Calculations on the reaction Mo(CO)6 → Mo(CO)5* + CO on amorphous HfO2 with 6.7 F per nm² (1.19 nm² cell, gas at 10 Pa) with transition-state theory on rev-vdW-DF2//r2SCAN+rVV10 (remark: this method missed its lab check on sticking probabilities; includes a rearrangement of the surface; one patch of a glass that a learned potential made; the slab has a lower form) yield an Arrhenius Ea of the reaction from the adsorbed state at 250 °C of 1.42 eV and a base-10 logarithm of the unimolecular rate constant from the adsorbed state in s⁻¹ at 250 °C of -0.8.